Computed values

[r2SCAN+rVV10] amorphous silicon magnesium oxynitride (Mg/(Si+Mg) = 0.38, N/(N+O) = 0.55) (remark: a learned potential made the glass; this method failed its lab check; its conductivities tend to be low): κAF at room temperature = 1.24 W/(m K), thermal diffusivity coefficient at room temperature = 0.556 mm²/s